DFT results

Compound, Space group, Method, Result
SnPbGe4Si10, "Amm2, #38", HSE, average distance from Pb to its 4 nearest neighbors 2.607 angstrom
CdPbAsSb, "Cc, #9", r²SCAN, average distance from Pb to its 4 nearest neighbors 2.826 angstrom
Sr3Pb5O8, "Cm, #8", r²SCAN+rVV10, average distance from Pb to its 4 nearest neighbors 2.397 angstrom; average distance from Sr to its 4 nearest neighbors 2.566 angstrom